Simulation summary

ordered Ge$_{0.125}$Si$_{0.875}$ (P-43m) by r²SCAN → computed band gap E$_g$ 0.59 eV
ordered Mg$_{0.125}$Zn$_{0.875}$O (R3m), biaxially strained by -0.5% in the (10-10) plane by PET-OMAD-S (machine-learned potential) → strain energy 0.323 meV per atom, mean in-plane normal stress in the tension-positive convention -0.891 GPa
B2 lithium auride, biaxially strained by +3% in the (111) plane by r²SCAN (remark: doubtful) → lattice constant a 3.130 Å, d$_{max}$ from Li to its first coordination shell 2.735 Å, out-of-plane strain ε$_⊥$ for the (111) orientation -1.148 %
ordered W$_{0.75}$Mo$_{0.25}$O$_3$ (I4mm) by GGA-PBE (remark: doubtful: it includes the strain energy of another functional's geometry) → formation energy from the elements -2.09 eV atom⁻¹